DFT results

| compound | theory | remark | result |
|---|---|---|---|
| amorphous germanium-antimony-tellurium (29 at.% Ge, 22 at.% Sb and 49 at.% Te) | r2SCAN with HSE06's shift | a learned potential made the glass | n at 1550 nm 5.068 |
| amorphous silicon-antimony-tellurium-selenium (20 at.% Si, 28 at.% Sb, 30 at.% Te and 22 at.% Se) | DFT-r2SCAN | a learned potential made the glass | static relative permittivity ε_r 17.7 |